## Al4CaBaSe4Te4 in C222
mBEEF results
remark: doubtful: the cell and its end members may not have kept one structure
formation energy referenced to the Cccm phases of BaAl2Se2Te2 and CaAl2Se2Te2: 2.805 meV atom⁻¹